Calculated properties

DFT-r2SCAN predicts that a crystalline MoAlN2/a-HfO2 stack, interfacial oxygen 4.5 nm⁻² (remark: a learned potential made the glass; this method failed its lab check) has an effective metal work function of 4.841 eV. DFT-r2SCAN predicts that an Ir/a-ZrO2 stack (remark: a learned potential made the glass; this method failed a lab check: effective work function on HfO₂) has an effective metal work function of 4.802 eV.